DFT results

| Compound | Symmetry | Theory | Remark | net magnetization [μB per atom] |
|---|---|---|---|---|
| O2 W1 | P6₃/mmc, #194 | r2SCAN+U | - | 0.00 |
| Au1 Ni1 Sr4 | Pmc2₁, #26 | r2SCAN | - | 0.00 |
| Ca1 Pd1 Si1 | P2₁3, #198 | r2SCAN | - | 0.00 |
| Cl1 Mg1 Ru1 Y2 | P4/nmm, #129 | r2SCAN+rVV10 | the magnetic order is undecided | 0.04 |
| Hf3 N4 | C2/m, #12 | r2SCAN | - | 0.00 |
| Ca3Ru(CN)4 | P1 | r2SCAN+rVV10 | - | 0.00 |
| Ca2ScP2F | P-3m1 | r2SCAN | - | 0.00 |
| Ag1 P1 Sb6 Te2 | R-3m, #166 | r2SCAN+rVV10 | - | 0.00 |
| LiGa2SbO6 | Pmn21 | r2SCAN | - | 0.00 |
| MgN2 | I4/mmm | r2SCAN | the magnetic order is undecided | 0.26 |
| Ba1 N1 Na1 | P4/nmm, #129 | rev-vdW-DF2 | - | 0.00 |
| Cu4 S4 Ti1 | P-43m, #215 | r2SCAN | - | 0.00 |
| Cu1 Sb1 Se2 | Cmc2₁, #36 | r2SCAN+rVV10 | - | 0.00 |
| Ag3Hg2GaO2 | P-3m1 | r2SCAN | - | 0.00 |
| Cl2 P1 Sc1 Zr1 | P3m1, #156 | r2SCAN+rVV10 | - | 0.00 |
| PbB2O3F2 | P31m | r2SCAN+rVV10 | - | 0.00 |
| SbTeI | R3m | HSE06+D3 | - | 0.00 |
| Cs1 F2 Tl1 | P4mm, #99 | r2SCAN+rVV10 | - | 0.00 |
| Cd1 O8 P2 Th1 | P-1, #2 | r2SCAN | - | 0.00 |
| PdTl2H4 | I4/mmm | r2SCAN+rVV10 | - | 0.00 |
| F4 Lu1 Rb1 | Cmcm, #63 | r2SCAN | - | 0.00 |
| La3Ni2B2N3 | I4/mmm | r2SCAN | - | 0.00 |
| Ge1 Mn1 Ni1 | F-43m, #216 | r2SCAN | - | 1.13 |
| H1 Ru1 Ti1 | P4/mmm, #123 | r2SCAN | - | 0.00 |
| Bi1 Na1 O6 Ti2 | I4mm, #107 | r2SCAN | - | 0.00 |
| Li2 N2 O1 Ti2 | R-3m, #166 | r2SCAN | - | 0.00 |
| CuAu-type LiBi | - | r2SCAN+rVV10 | - | 0.00 |
| Ca1 In1 Se2 | P4/nmm, #129 | r2SCAN+rVV10 | - | 0.00 |
| Au1 Na1 O2 | C2/m, #12 | HSE06 | - | 0.00 |
| As1 Hf1 Pd1 | P-62m, #189 | r2SCAN | - | 0.00 |
| Ba1 H1 I1 | P4/nmm, #129 | rev-vdW-DF2 | - | 0.00 |
| F1 S1 Sm1 | P4/nmm, #129 | r2SCAN | 4f moments left out | 0.00 |